Computed values

* Co$_2$ZrAs$_2$ in P4/nmm: MS0 net magnetic moment 0.1 μB/atom